{"formula": "Rb5Au3O2", "sg": "Pbam, No. 55", "case": "(100) facet, 14.6-Å-thick slab", "xc": "AM05", "theoretical E_gap [eV]": 0.64}